DFT results

According to r²SCAN+U, Pb3Mg2GeV2O12 [I41/acd, No. 142] has an incompressibility of 111 GPa.
At the DFT (r2SCAN) level, Sc2CoIn [P4/mmm, No. 123] shows an incompressibility of 85 GPa.
According to r²SCAN+rVV10, LiSiBS4 [I-4, No. 82] has an incompressibility of 53 GPa.
According to DFT (r2SCAN), GaAlSb2 [P-4m2, No. 115] has an incompressibility of 55 GPa.